DFT results

Ga1 O3 Sc1 [No. 62], (001) surface plane, 10.0 Å thick
functional: PBEsol
surface energy per unit area: 1.6 J/m^2

Hf1 N1 Ti1 [No. 65], (010) surface plane, 3.7 Å thick
functional: PBEsol
surface energy per unit area: 2.7 J/m^2